Simulation summary

| Formula | System | Theory | r(Al···C) of the scissile bond in the transition structure [Å] | Modulus of the imaginary harmonic frequency of the transition structure on a rigid slab [cm⁻¹] | net Bader charge of the adsorbate at the transition state [e] | ΔE$_{ZPE}$‡ for the forward reaction [eV] |
|---|---|---|---|---|---|---|
| transfer of one CH$_{3}$CH(CH$_{2}$)CH$_{3}$ group from adsorbed Al(CH$_{3}$CH(CH$_{2}$)CH$_{3}$)2(acac) to the Al/Ni-terminated NiAl(110) surface to leave adsorbed Al(CH$_{3}$CH(CH$_{2}$)CH$_{3}$)(acac) | acac: acetylacetonate | rev-vdW-DF2 | 2.63 | 55 | -1.29 | -0.04 |